Computed values

According to DD-RSH-CAM, Ag1 Ba1 Sc1 Se3 (No. 63) (lattice parameters set to BaYAgSe$_{3}$ values) has a calculated band gap of 2.36 eV.